PET-OMat-S (machine-learned potential) run on Ti4TaCo3 (No. 123), uniaxial strain ε = +1.6% along [110] (remark: without LO-TO splitting) finished: highest-frequency Γ mode without LO–TO splitting = 301 1/cm